CrTiO3 in R-3 was studied in r2SCAN+rVV10, where its magnetic moment equals 0.00 μB/atom.
Within r2SCAN meta-GGA, Lu2Ni8Be9 in R-3m is found to have an atomic volume of 10.6 Å³ per atom.
Within r2SCAN linear response, mean field, Ni4FeO5 in C2/m is found to have a linear-response MFA antiferromagnetic transition temperature T_N of 565 K.
Within r2SCAN+rVV10, Ba3UN4 in Fmm2 is found to have a magnetic moment of 0.00 μB/atom.
PbHgAu4S4 in C2 was studied in optB86b-vdW, where its crystallographic density Dx equals 9.41 g/cm3 and its formation energy ΔEcp relative to the most competing phases equals 50 meV per atom.
Rb2PdSb2 in Cmcm was studied in r2SCAN meta-GGA, where its crystallographic density Dx equals 4.78 g/cm3, its formation energy ΔEcp relative to the most competing phases equals -54 meV per atom and its cohesive energy of the solid equals 2.73 eV per atom.
LiCuTe in F-43m was studied in r2SCAN+rVV10, where its atomic volume equals 19.7 Å³ per atom.
ZrPtGe in F-43m was studied in r2SCAN meta-GGA, where its crystallographic density Dx equals 10.15 g/cm3, its formation energy ΔEcp relative to the most competing phases equals -222 meV per atom and its cohesive energy of the solid equals 6.21 eV per atom.
Within r2SCAN+U, ThV2O7 in R-3m is found to have a formation energy from the elements of -2.91 eV per atom.
Within r2SCAN+rVV10, K3AgCu2O6 in P-1 is found to have a formation energy from the elements of -1.05 eV per atom.
BiTe2Br4 in P-1 was studied in HSE06 hybrid DFT, where its computed direct band gap equals 1.49 eV.
Within DFT (PBE), YVO4 in P4/nbm (spin-restricted) is found to have a crystallographic density Dx of 4.72 g/cm3 and a cohesive energy of the solid of 6.62 eV per atom. In the lab, YVO4 (I41/amd) shows a density of 4.22 g/cm³ (298 K).
Cs3Sb2I3Br6 in P3m1 was studied in r2SCAN+rVV10, where its formation energy from the elements equals -1.24 eV per atom.
Within DFT (PBE), Cs2SCl4 in P4/mmm is found to have a formation energy from the elements of -1.23 eV per atom.
NaHfIrSn in F-43m was studied in r2SCAN meta-GGA, where its atomic volume equals 17.8 Å³ per atom.
Rb3AuC4 in R-3m was studied in the Bethe-Salpeter equation (on r2SCAN's bands), where its Bethe-Salpeter binding energy Eb of the first singlet exciton equals 1.587 eV, its energy of the first bright exciton relative to the lowest singlet exciton equals 515 meV, its total oscillator strength of the lowest bright exciton equals 3.29 per nm³, its polarization-maximized oscillator strength of the lowest bright excitonic transition equals 9.9 per nm³ and its exciton singlet–triplet splitting equals 405.5 meV.